First-principles data

With r²SCAN with HSE06 band edges, we obtain for Zn-site Li (LiZn) in Cd2ZnS3 [Imm2, orthorhombic] a number of unpaired spins in charge state +1 of 0.00, a number of unpaired spins in charge state 0 of 1 and a number of unpaired spins in charge state -1 of 0.00.